Calculated properties

rev-vdW-DF2 on r2SCAN+rVV10 geometries gives one H2 molecule in vitreous Zr₂Al₂O₇ (at one cell's bottleneck, in a ring of 3 Al, 2 Zr and 5 O atoms, centred 1.17 Å from the nearest atom of the undisturbed glass, closest contact H to O 1.74 Å) (remark: not checked against measurements; a learned potential made the glass; bonds of the glass change; for the intact gas, which may also react with the glass; a lower path may be missing) a barrier to permeation (highest point of the easiest path through the glass, relative to the free gas) of 2.25 eV and a barrier to diffusion (highest point of the easiest path through the glass, relative to the lowest site) of 2.04 eV.

DLPNO-CCSD(T)/CBS//B3LYP-D4 plus ωB97M-V/SMD solvation with no outer waters gives the stepwise complex formation reaction [Pt(H₂O)₄]²⁺ + I⁻ ⇌ [PtI(H₂O)₃]⁺ + H₂O in aqueous medium (remark: the same calculation in ωB97M-V/SMD missed its lab check; the method's mean absolute error on like measurements is 9.5 log units) a log10 of the binding constant at 25 °C of 17.3.

rev-vdW-DF2 predicts that the reaction Rh(MeCp)(chd)* → Rh(MeCp)* + chd* on Rh(211) precovered with 7.9 NH per nm² (1.78 nm² cell, chd: 1,3-cyclohexadiene) (remark: this method missed its lab check on clean surfaces' barriers; DFT didn't follow the whole path; it binds differently on the clean surface; the clean surface's value is doubtful) has an energy of the transition state less that on the clean surface, both relative to the gas of 3.78 eV.

PBEsol predicts that the N_Pt-derived rearranged defect in Pt₂Si (diplatinum silicide) in I4/mmm, #139 (remark: not checked against measurements; a host atom left its site as it relaxed) has a formation energy relative to that of N's most stable site (extreme Pt-rich limit, where a native defect costs no energy) of 0.25 eV, a formation energy relative to that of N's most stable site (extreme Si-rich limit, where a native defect costs no energy) of 0.00 eV and a formation energy relative to that of N's most stable site (chemical potentials midway between their two extremes) of 0.00 eV.

HSE06-D3//r2SCAN+rVV10 predicts that acetic acid adsorbed on fluorinated rutile GeO2(110), with 5.6 terminal F and 5.6 bridging F per nm² (0.93 intact molecules per nm²) (remark: not checked against measurements; depends on the slab's thickness; at best metastable, as a reacted form is lower in r2SCAN+rVV10) has an adsorption energy (negative if bound) of -0.45 eV.

r2SCAN gives an O atom (bonded to 3 In and 1 Zn; 4.00 Å from the defect) at an O vacancy (charge +2; the missing O was bonded to 3 In; nearest metals In at 2.1 Å, In at 2.1 Å, In at 2.7 Å, Zn at 3.0 Å and In at 3.8 Å) in amorphous In-Zn oxide (In:Zn = 5:1) (remark: not checked against measurements; a learned potential made the glass; without the cell's charged background, about 0.2 eV higher per unit of positive charge; with the core hole its sign may differ) an initial-state O 1s binding-energy shift (relative to its element's mean in the defect-free film) of 0.11 eV and an initial-state O 1s binding-energy shift (relative to the same atom without the defect) of 0.17 eV.

BEEF-vdW on rescaled rev-vdW-DF2 geometries predicts that the atomic P adsorbate on the Si-terminated NbSi₂ (10-12) facet (1.0 phosphorus atoms per square nanometre, energetically most favourable site) (remark: the same calculation in rev-vdW-DF2 missed its lab check on pure metals) has an adsorption energy (P taken from gaseous PH3 minus 3/2 H2, negative if exothermic) of -1.38 eV.

HSE06 gives one incorporated water molecule, molecular or as an OH pair, in amorphous Ga-Zn-O with atomic ratio Ga:Zn = 5:1 (mean over sites next to voids, EF = E_CBM, referenced to gas-phase water) (remark: a learned potential made the glass; not checked against measurements, and a related check on crystals missed; without dispersion) a formation energy (charge 0, as two hydroxyls) of -0.29 eV and a formation energy (charge 0, as a whole molecule) of -0.28 eV.

RPBE//r2SCAN+rVV10 gives the etch step (*N)Si(OH)3 + H2O(g) + H2O(g) → *NH + H2O(g) + Si(OH)4(g) (H2O breaking the last Si-N back bond, with a second H2O as the proton's relay; once the site has reacted with 2 H2O) on β-Si3N4(0001) with 6.0 OH and 6.0 NH per nm² (1.50 nm² cell) (remark: r2SCAN+rVV10 missed its lab check on barriers; a higher saddle may lie on the way; the reference surface relaxed to a lower form; the surface is metastable, as it has a lower form) an activation barrier (from the adsorbed state) of 2.29 eV, a transition-state energy (relative to the separated reactants) of 1.75 eV and a reverse barrier (from the adsorbed products) of 2.65 eV.

r2SCAN gives polar orthorhombic (Pca21) Hf0.25Zr0.75O2 with Gd on 6.25% of the cation sites and compensating vacancies on 1.56% of the O sites (stress-free, one quasi-random Zr23Hf7Gd2O63 cell, uniform polarization reversal with oxygen crossing the cation planes, through Pbcm) (remark: not checked against measurements) a switching barrier of 146.2 meV per formula unit, an energy of the reversed state relative to the start, with the dopants left in place of 3.7 meV per formula unit and a spontaneous polarization (half the charge switched along c) of 67.2 μC/cm².

LAK on r2SCAN geometries gives an In atom (bonded to 6 O; 3.40 Å from the defect) at interstitial H (charge -1; as a hydroxyl; nearest metals Zn at 2.3 Å, In at 2.6 Å, In at 2.6 Å, Zn at 2.9 Å and In at 3.0 Å) in amorphous mixed oxide of indium, gallium and zinc in the atomic proportions 4:1:1 (remark: such values missed their lab check, which had only other elements; a learned potential made the glass; it may ionize in a larger cell; metals trap two of the electrons, and in HSE06 such forms are almost never as stable as charge +1) a quadrupole coupling C_Q of ¹¹⁵In of -186 MHz.

r2SCAN+rVV10 predicts that the band of the rock of CH3 bonded to C (mixed with the twist of CH2 bonded to C and Zn; the higher in wavenumber of 2 such; one mode per cell) at the reacting site after the step O-SiMe3* + ZnEt2 → O-ZnEt* + SiMe3Et (earlier: SiMe3(NMe2) binds at O-H and loses NMe2 as HNMe2) on alpha-cristobalite SiO₂ (101) surface carrying 4.9 × 10¹⁴ single silanols/cm² (slab model with a cell area of 1.6 nm²) (remark: not checked against measurements; the product may have lower forms) has an infrared intensity (per cell, field normal to the surface) of 0.1 km/mol.

harmonic transition-state theory on RPBE//rev-vdW-DF2 gives the reaction MoO2(acac)2* + O* → MoO2(CH3C(O)CHC(CH2)O)(acac)* + OH* on Mo(321) (acac: acetylacetonate) (remark: the barrier may be far too high, as the path may not begin at the reactant's lowest pose) a log10 of the forward rate constant in s⁻¹ (200 °C, per site at unit coverages) of -9.4, a log10 of the forward rate constant in s⁻¹ (300 °C, per site at unit coverages) of -5.8, a log10 of the forward rate constant in s⁻¹ (400 °C, per site at unit coverages) of -3.2 and a log10 of the backward rate constant in s⁻¹ (300 °C, per site at unit coverages) of -4.8.

rev-vdW-DF2 on r2SCAN+rVV10 geometries gives one Ta atom adsorbed on a freestanding 1H-MoS₂ monolayer bearing one upper-surface V_S, at 4% biaxial tension (remark: not checked against measurements; from below, a trap on the path costs more to leave; leaving the opening costs more) a barrier to pass through the sheet from where it lands (from above) of 2.32 eV and a barrier to pass through the sheet from where it lands (from below) of 0.39 eV.

optB88-vdW on rev-vdW-DF2 geometries predicts that an ordered monolayer of the phosphonic acid C18H39O3P (R-PO(OH)2 → RPO3H* + H*, R = octadecyl, H* on a surface anion) on bare hexagonal La2O3(0001) (2.99 molecules per nm², 2 per cell) (remark: not checked against measurements; protons moved, so the layer isn't quite the equation's product; includes a rearrangement of the surface) has a reaction energy per molecule (from the uncoated surface and the gas, negative if favourable) of -5.70 eV.

HSE06 ΔSCF gives a Si atom (bonded to 3 O at 1.63 to 1.65 Å and 1 B at 2.02 Å; bonded to the added B; 0.3 Å into the Si from the interface) at a Si dangling bond (backed by three Si, a model of the Pb1 centre) with B in place of the Si (charge -1; spin moment 1 μB; 1.0 Å into the Si from the interface) in a stack of Si(001) with an overlayer of SiO₂ (remark: atoms' shifts narrowly missed their lab check; one small model of the interface; the mean of any spin-split line; the frozen core made Si's shifts 12% too large in test molecules) a core-level Si 2p binding-energy shift (relative to the mean line inside the Si without the defect) of 1.34 eV.